Calculated properties

ordered InSe<sub>0.5</sub>S<sub>0.5</sub> [No. 187] ((0001) plane strained biaxially by +2%) was studied in rev-vdW-DF2, where its total energy per atom referenced to zero strain equals 5.373 meV/atom and its mean in-plane stress σ<sub>∥</sub> (positive = tensile) equals 1.476 GPa. BaVNiP<sub>2</sub> [No. 119] ((001) plane strained biaxially by -2%) was studied in MACE-MPA-0 (machine-learned potential), where its total energy per atom referenced to zero strain equals 6.194 meV/atom and its mean in-plane stress σ<sub>∥</sub> (positive = tensile) equals -2.630 GPa. Within PET-MAD-S 1.6 (machine-learned potential), CoVO4 [Cmmm] (-1% biaxial strain in the (100) plane) is found to have a total energy per atom referenced to zero strain of 3.526 meV/atom and a mean in-plane stress σ<sub>∥</sub> (positive = tensile) of -6.576 GPa. Hf2S [P63/mmc] (-1.6% uniaxial strain along [1-100]) was studied in PBEsol, where its total energy per atom referenced to zero strain equals 2.713 meV/atom and its uniaxial normal stress (compression negative) equals -2.571 GPa. TiRuAl<sub>5</sub> [No. 123] ((001) plane strained biaxially by -2%) was studied in PET-OMAD-S (machine-learned potential), where its total energy per atom referenced to zero strain equals 7.488 meV/atom and its mean in-plane stress σ<sub>∥</sub> (positive = tensile) equals -3.915 GPa. Pb<sub>6</sub>SSe<sub>4</sub>Te [No. 156] ((0001) plane strained biaxially by +1.2%) was studied in PBEsol, where its total energy per atom referenced to zero strain equals 1.804 meV/atom and its mean in-plane stress σ<sub>∥</sub> (positive = tensile) equals 0.847 GPa. Within PET-OMAD-S (machine-learned potential), Mg3La4Ge [P4/mmm] (+1% biaxial strain in the (110) plane) is found to have a total energy per atom referenced to zero strain of 1.290 meV/atom and a mean in-plane stress σ<sub>∥</sub> (positive = tensile) of 0.716 GPa. Within r2SCAN, Nb<sub>6</sub>AlGaC<sub>2</sub> [No. 38] ((010) plane strained biaxially by +2%) is found to have a total energy per atom referenced to zero strain of 9.660 meV/atom and a mean in-plane stress σ<sub>∥</sub> (positive = tensile) of 5.047 GPa. Within MACE-MPA-0 (machine-learned potential), SnGa4S7 [Pc] (-2% biaxial strain in the (001) plane) is found to have a total energy per atom referenced to zero strain of 4.812 meV/atom and a mean in-plane stress σ<sub>∥</sub> (positive = tensile) of -1.621 GPa. Al<sub>2</sub>B<sub>3</sub>P<sub>4</sub>As [No. 160] ((0001) plane strained biaxially by -2%) was studied in PBEsol, where its total energy per atom referenced to zero strain equals 9.430 meV/atom and its mean in-plane stress σ<sub>∥</sub> (positive = tensile) equals -4.828 GPa. AlBSb<sub>2</sub> [No. 160] ((10-10) plane strained biaxially by +2.25%) was studied in MACE-MPA-0 (machine-learned potential), where its total energy per atom referenced to zero strain equals 7.984 meV/atom and its mean in-plane stress σ<sub>∥</sub> (positive = tensile) equals 2.376 GPa. Within MACE-MPA-0 (machine-learned potential), Ni<sub>4</sub>Cu<sub>3</sub> [No. 139] (+1.5% biaxial strain in (001), no Poisson relaxation) is found to have a total energy per atom referenced to zero strain of 5.304 meV/atom and a mean in-plane stress σ<sub>∥</sub> (positive = tensile) of 4.792 GPa. Cd2ZnSSe2 [Cmc21] (-1.2% uniaxial strain along [100]) was studied in PET-OMat-S (machine-learned potential), where its total energy per atom referenced to zero strain equals 0.648 meV/atom and its uniaxial normal stress (compression negative) equals -0.654 GPa. Within SevenNet-0+D3(BJ) (machine-learned potential), C<sub>6</sub>H<sub>6</sub>N<sub>4</sub>O<sub>2</sub> [No. 2] ((100) plane strained biaxially by -1%) is found to have a total energy per atom referenced to zero strain of 0.214 meV/atom and a mean in-plane stress σ<sub>∥</sub> (positive = tensile) of -0.379 GPa. Within PBEsol, 4H-ZnS [No. 186] (-3% axial strain along [1-100] at fixed cross-section) is found to have a total energy per atom referenced to zero strain of 8.293 meV/atom and a uniaxial normal stress (compression negative) of -4.003 GPa. FePd<sub>4</sub>Ni<sub>4</sub> [No. 12] ((100) plane strained biaxially by -1%) was studied in EAM (force field), where its total energy per atom referenced to zero strain equals 1.982 meV/atom and its mean in-plane stress σ<sub>∥</sub> (positive = tensile) equals -2.476 GPa. HfFeAl<sub>5</sub> [No. 123] ((110) plane strained biaxially by -2.4%) was studied in r2SCAN (remark: doubtful), where its total energy per atom referenced to zero strain equals 15.26 meV/atom. Au<sub>8</sub>Ag [No. 139] (+1% axial strain along [110] at fixed cross-section) was studied in PBEsol (remark: doubtful: the k-mesh, or the interpolation on it, may be too coarse), where its total energy per atom referenced to zero strain equals 1.241 meV/atom and its uniaxial normal stress (compression negative) equals 2.280 GPa. Within r2SCAN, LiLa<sub>2</sub>TaO<sub>6</sub> [No. 14] (under +1.2% shear between [100] and [010]) is found to have a total energy per atom referenced to zero strain of 0.281 meV/atom and a shear stress of 0.582 GPa. Mg<sub>3</sub>BN<sub>3</sub> [No. 123] ((001) plane strained biaxially by -1%) was studied in MACE-MPA-0 (machine-learned potential), where its total energy per atom referenced to zero strain equals 1.375 meV/atom and its mean in-plane stress σ<sub>∥</sub> (positive = tensile) equals -2.059 GPa. Within MACE-MPA-0 (machine-learned potential), the W-Mo-Ir-Co compound WMoIr2Co4 [No. 38] ((001) plane strained biaxially by +1%, remaining dimensions unchanged) is found to have a total energy per atom referenced to zero strain of 5.356 meV/atom and a mean in-plane stress σ<sub>∥</sub> (positive = tensile) of 6.537 GPa. Co<sub>4</sub>P<sub>4</sub>Se<sub>3</sub>S [No. 146] ((11-20) plane strained biaxially by +2%) was studied in PET-OMAD-S (machine-learned potential), where its total energy per atom referenced to zero strain equals 10.75 meV/atom and its mean in-plane stress σ<sub>∥</sub> (positive = tensile) equals 6.109 GPa. ScIn<sub>3</sub>AlN<sub>5</sub> [No. 44] ((001) plane strained biaxially by +1%) was studied in r²SCAN+SOC, where its total energy per atom referenced to zero strain equals 1.205 meV/atom and its mean in-plane stress σ<sub>∥</sub> (positive = tensile) equals 1.357 GPa. HgMg<sub>2</sub>S<sub>2</sub>Te [No. 156] (+0.5% uniaxial deformation along [0001]) was studied in revTPSS, where its total energy per atom referenced to zero strain equals 0.114 meV/atom and its uniaxial normal stress (compression negative) equals 0.275 GPa.